compound; symmetry; case; method; remark; result
surface step Ir(cyclo[CH2CH2CHCHCH2CHCHCH])(C5H4Et)* → Ir(C5H4Et)* + cyclo[CH2CH2CHCHCH2CHCHCH]* on Ir(100); -; -; r2SCAN+rVV10//rev-vdW-DF2; "the same calculation in rev-vdW-DF2 missed its lab check; an adsorbate's ring lies on the surface, and has nearly left its metal; DFT didn't follow the whole path"; forward barrier Ea,fwd, referenced to the adsorbed reactant 1.34 eV
amorphous 1:3:2 indium-gallium-zinc oxide; -; "10 O atoms (those within 4 Å of the defect) at an O vacancy (charge 0; the missing O was bonded to 2 In and 2 Zn; nearest metals Zn at 1.4 Å, In at 1.8 Å, Zn at 2.3 Å, In at 3.1 Å and Zn at 3.2 Å)"; r2SCAN; "not checked against measurements; a learned potential made the glass"; initial-state ⟨EB(defect) − EB(no defect)⟩ for the O 1s level of the same atoms 0.07 eV
baddeleyite (zirconium dioxide); -; defect pair of a C-on-O substitution and a Ga-on-Zr substitution (C_O–Ga_Zr), charge +1, on the O site with 3 Zr at 2.05 to 2.16 Å, atom: C with 2 O at 1.43 to 1.44 Å, 1 Ga at 1.89 Å and 1 Zr at 2.40 Å, part of the defect; PBEsol ΔSCF on r2SCAN geometries; "such values missed their lab check; less sure, as charge may have moved towards the hole"; C 1s core-level shift with respect to the carbon interstitial in the +4 charge state -6.09 eV
reaction SiH3N(CH3)2* → N(CH3)2* + SiH3* on Ni-terminated δ-Ni2Si(100) (axes b < a < c) precovered with 3.8 N(CH3)2 per nm²; -; A = 1.05 nm²; optB88-vdW//rev-vdW-DF2; "the same calculation in rev-vdW-DF2 missed its lab check on clean surfaces' barriers; the barrier may be too high, as the path starts above the reactants' lowest state; the layer rearranges into a higher form than its reference, and a lower one may exist"; "apparent activation barrier, referenced to the gas-phase reactant 0.63 eV; coverage-induced shift of the transition-state energy from its clean-surface value, both relative to the gas phase 1.90 eV"
amorphous 5:1:3 indium-gallium-zinc oxide; -; "In atom (bonded to 5 O; to 6 O without the defect; 2.64 Å from the defect) at an O vacancy (charge +2; the missing O was bonded to 3 In and 1 Zn; nearest metals Zn at 2.1 Å, In at 2.5 Å, In at 2.6 Å, In at 2.8 Å and Zn at 3.1 Å)"; r2SCAN; "such values missed their lab check, which had only other elements; a learned potential made the glass; includes a lasting rearrangement of the glass"; "¹¹⁵In nuclear quadrupole coupling constant (C_Q) -252 MHz; asymmetry ηQ of the quadrupole coupling tensor 0.21"
O dangling bond (backed by one Si) with added OH near the interface of SiO2 on the polar faces of 4H-SiC; -; 3.3 Å inside the amorphous SiO2 layer from interface 1, which it forms with the Si face ((0001)) of 4H-SiC; HSE06; one site in one model; total spin magnetic moment (q = 0) 0.00 μ_B
MgAl2O4; Fd-3m; spinel structure, in tension along [110], other stresses relaxed; r2SCAN; past the first instability in r2SCAN; "deformation energy ΔE at 17.5% strain in tension 161.4 meV atom⁻¹; deformation energy ΔE at 20% strain in tension 195.5 meV atom⁻¹; deformation energy ΔE at 22.5% strain in tension 231.4 meV atom⁻¹; deformation energy ΔE at 25% strain in tension 268.8 meV atom⁻¹; deformation energy ΔE at 27.5% strain in tension 307.4 meV atom⁻¹; deformation energy ΔE at 30% strain in tension 346.7 meV atom⁻¹"
reaction Rh(cod)(Cp)* + O* → Rh(Cp)* + cyclo[CH(O)CH2CH2CHCHCH2CH2CH]* on Rh(100); -; cod: 1,5-cyclooctadiene; optB88-vdW//rev-vdW-DF2; "the same calculation in rev-vdW-DF2 missed its lab check; the path may rise further; the barrier may be too low, as DFT didn't follow the whole path; only an estimate, as no saddle converged"; activation energy Ea (reference: reactants adsorbed separately) 1.97 eV
amorphous 5:1:6 indium-gallium-zinc oxide; -; "O atom (bonded to 1 In and 3 Zn; 3.25 Å from the defect) at interstitial H (charge +1; as a hydroxyl; nearest metals In at 2.4 Å, Zn at 2.5 Å, In at 2.6 Å, In at 2.7 Å and In at 3.0 Å)"; HSE06 on r2SCAN geometries; "such values missed their lab check; a learned potential made the glass"; ¹⁷O NMR quadrupolar coupling parameter C_Q 2.49 MHz
PH3 on clean Au(111); -; adsorbed without dissociation, 0.86/nm²; r2SCAN+rVV10; "this method missed its lab check; the real surface's reconstruction is left out"; ΔE_ads (negative means binding) -0.94 eV
the aqueous cleavage of the Si-O bond of Si(OH)3-OB(OH)2 (a cluster model of borosilicate glass) by HF2⁻ with NH4⁺; -; 3 further explicit waters, etchant at 1 mol/L, its parts already together, associative path; ωB97M-V/SMD//B3LYP-D4; this method missed its lab check; "Gibbs free energy of activation ΔG‡ at 25 °C for the greatest climb from the reactants or any previously reached minimum 37.7 kJ mol⁻¹; log10(k_Eyring/s⁻¹) per bond at 25 °C with 1 mol/L pre-associated etchant 6.2"
an extra N atom in amorphous Ta4N; -; in one cell, at the most stable site, with nearby atoms Ta 2.14, Ta 2.15, Ta 2.18, Ta 2.20, Ta 2.27, Ta 2.30 Å away, without zero-point energy; r2SCAN; "not checked against measurements; a learned potential made the glass"; solution energy per atom at the most stable site relative to N2 gas -2.82 eV
Ge(110) with one F bonded to every outermost Ge atom; -; etch step (*Ge)(*GeF)2GeF + MeOH(g) → (*Ge)(*GeF)2Ge(OCH3) + HF(g) (MeOH replacing F), cell area 1.36 nm²; RPBE//r2SCAN+rVV10; not checked against measurements; "adsorption energy of the unreacted molecule (negative = exothermic) -0.12 eV; energy change of reaction, separated reactants to products after desorption 0.22 eV; E(adsorbed products) − E(separated reactants) 0.31 eV; energy change on desorption of the gaseous product -0.09 eV"
V_O near the Al2O3/GaAs(001) interface (As-terminated GaAs); -; 2.2 Å into the amorphous Al2O3 from interface 1, the upper As-terminated (001) face of GaAs against Al2O3, at a site bonded to 4 Al, Fermi level at the VBM of GaAs, against O2 molecules; HISS; "one site in one model; includes a wider rearrangement of the stack; not converged with the cell's size; not checked against measurements"; ΔEf, charge state 0 6.34 eV
gaseous MoF3; -; name: molybdenum trifluoride; G0W0@ωB97X-D3(BJ)//ωB97X-D3(BJ); not checked against measurements; "ionization energy of occupied level 1, counted from the highest, degenerate levels grouped 9.9 eV; ionization energy of occupied level 2, counted from the highest, degenerate levels grouped 10.1 eV; ionization energy of occupied level 3, counted from the highest, degenerate levels grouped 15.1 eV; ionization energy of occupied level 4, counted from the highest, degenerate levels grouped 15.4 eV; ionization energy of occupied level 5, counted from the highest, degenerate levels grouped 16.2 eV; ionization energy of occupied level 6, counted from the highest, degenerate levels grouped 16.5 eV"
amorphous In-Ga-Zn oxide (In:Ga:Zn = 10:1:1); -; "In atom (neighbours O at 2.13, 2.15, 2.16 and 2.17 Å; H at 1.86 Å; nearest metal In at 3.30 Å; 1.86 Å from the defect) at an O vacancy holding one H (charge -1; as H on metal; the missing O was bonded to 4 In; nearest metals In at 2.0 Å, In at 2.4 Å, Zn at 2.6 Å, In at 2.8 Å and In at 2.8 Å)"; r2SCAN; "such values missed their lab check, which had only other elements; a learned potential made the glass; it may ionize in a larger cell; metals trap two of the electrons, and in HSE06 such forms are almost never as stable as charge +1; includes a lasting rearrangement of the glass"; "¹¹⁵In nuclear quadrupole coupling constant (C_Q) 269 MHz; asymmetry ηQ of the quadrupole coupling tensor 0.34"
rutile TiO2; P42/mnm; Ga on Ti's site next to a vacancy of O, charge 0, spin 1/2, about C1 symmetry, nucleus: Ti with 6 O at 2.00 to 2.02 Å, with the most spin; HSE06; "hardly checked against measurements for such a metal; the defect's images may have set the spin's place; much of the isotropic part may be the PAW potential's error; the orbital term is left out, and may be large"; isotropic hyperfine parameter a for ⁴⁷Ti 27.8 MHz
a shorted capacitor of polar (Pca21) Hf0.5Zr0.5O2 (111) between Pt(111) electrodes; -; 6 cation planes thick, ordered alloy, fcc Pt strained to fit the film, abrupt single-domain model, polarization counted from cubic fluorite, with 1/2 O removed and 1/2 N added for each outermost cation at its top interface, polarized away from the top interface; r2SCAN+rVV10; "not checked against measurements; an electrode reconstructed in the reference capacitor"; Δ(E_CBM − EF) at the top interface relative to the stoichiometric termination -0.34 eV
amorphous 1:1:4 indium-gallium-zinc oxide; -; "O atom (bonded to 1 In and 3 Zn; 2.98 Å from the defect) at an O vacancy (charge 0; the missing O was bonded to 1 In and 3 Zn; nearest metals Zn at 1.5 Å, Zn at 1.6 Å, Zn at 1.6 Å, In at 2.4 Å and Zn at 3.6 Å)"; HSE06 on r2SCAN geometries; "such values missed their lab check; a learned potential made the glass"; ¹⁷O NMR quadrupolar coupling parameter C_Q -3.41 MHz
SiH2Cl2(ads) → SiH2Cl(ads) + Cl(ads) on NiSi2(111) (Si termination, Si precoverage 15.6 nm⁻²); -; A = 1.15 nm²; harmonic transition-state theory on rev-vdW-DF2; this method missed its lab check on clean surfaces' barriers; "log10(kf/s⁻¹) at 200 °C 6.2; log10(kf/s⁻¹) at 300 °C 7.2; log10(kf/s⁻¹) at 400 °C 8.0; log10 of the fraction of gas-phase collisions with the surface that lead to reaction at 300 °C -6.0"
polar orthorhombic (Pca21) HfO2 with Ti on 6.25% of the cation sites; -; (001) film at 0% biaxial strain, one quasi-random Hf30Ti2O64 cell, uniform polarization reversal with oxygen crossing the cation planes, through Pbcm; r2SCAN; "the same calculation in r2SCAN+rVV10 missed its lab check; real films switch at far lower fields"; "theoretical intrinsic coercivity from the steepest slope of the polarization-reversal path, forward 17.6 MV/cm; intrinsic coercive field from the maximum slope of the switching path, backward 17.7 MV/cm"
gaseous SiH(OEt)3; -; name: triethoxysilane; binary-encounter-Bethe (BEB) theory on Hartree-Fock orbitals with an ωB97M-V threshold; not checked against measurements; "total cross section for ionization by electron impact at 12 eV 0.152 Å²; total cross section for ionization by electron impact at 15 eV 1.47 Å²"
the transition state for diffusion of B into the stepped Ru(10-15) surface; -; 1.0 B atoms/nm², between its most stable site up to 2.15 Å deep and that 2.15 to 4.3 Å deep; rev-vdW-DF2; -; "maximum displacement of the host atoms 0.34 Å; host-lattice strain energy 2.16 eV"
reaction of adsorbed AlH2 with adsorbed CuCl to form adsorbed AlH2Cl and an adsorbed copper atom on Al/Cu-terminated θ-CuAl2(101); -; -; rev-vdW-DF2; this method missed its lab check; activation energy Ea (reference: reactants adsorbed separately) 0.23 eV